Simulation summary

clean (10-10)-oriented AlN surface, surface Al atom (bonded to 3 N, and to N of the adsorbate; 0.1 Å above the adsorbate-free surface's top heavy atom) beside reacted HfCp(NMe2)3 (split into C9H17HfN2 (on Al and N) and C2H6N (on Al)), surface concentration Γ = 0.59 nm⁻² | r2SCAN on r2SCAN+rVV10 geometries (remark: other products may be lower) | net Bader charge of the aluminum atom in the ground state 2.40 e | Bader charge on core-ionised Al, counting the hole's positive charge 2.68 e